Computed values

## α-cristobalite SiO2(101) with 4.9 Q³ silanols/nm², N atom (in F4H3N2W; bonded to H, N and W; donating an H bond to O) of the adsorbed product of the step O-WF5* + N2H4 → O-WF4(NHNH2)* + HF (earlier: WF6 binds at O-H and loses F as HF), surface coverage 0.61 nm⁻²
HSE06 ΔSCF on r2SCAN+rVV10 geometries results
remark: not checked against measurements; the product may have lower forms
N 1s binding energy minus that of N bonded to 2 H and N in gaseous N2H4: -0.23 eV

## copper [Fm-3m], pair of substitutional Mn and Cl atoms on the Cu sublattice, supercell of 108 sites, pair distance 2.45 Å, ideal sites 2.53 Å apart, 4 shared host neighbours
r2SCAN results
change in relaxation volume upon pair formation: 0.2 Å³
maximum displacement d_max of the host atoms: 0.14 Å
Mn Bader charge: 0.77 e
d_min(Mn-Cu): 2.53 Å
displacement of Mn from the ideal lattice site: 0.03 Å
Cl Bader charge: -0.64 e

## Al(CH3)2* on Al/Rh-terminated RhAl(110) with Rh* preadsorbed at 15.8 nm⁻², in-plane cell area 1.01 nm²
rev-vdW-DF2 results
remark: an adsorbed state may be short-lived
shortest Al-Rh distance (adsorbate Al, surface Rh): 2.45 Å
shortest C-Rh distance (adsorbate C, surface Rh): 2.17 Å
maximum Al–C bond distance in the adsorbate: 2.28 Å
maximum C–H bond distance in the adsorbate: 1.11 Å

## amorphous In-Ga-Zn oxide (In:Ga:Zn = 5:1:3), Zn atom (bonded to 4 O; 3.67 Å from the defect) at an O vacancy holding two H (charge +2; as one H on metal and a hydroxyl; the missing O was bonded to 2 In, 1 Ga and 1 Zn; nearest metals In at 2.2 Å, Zn at 2.2 Å, In at 2.3 Å, Ga at 2.3 Å and In at 3.4 Å)
LAK on r2SCAN geometries results
remark: such values missed their lab check; a learned potential made the glass
⁶⁷Zn quadrupolar coupling constant C_Q: -28.3 MHz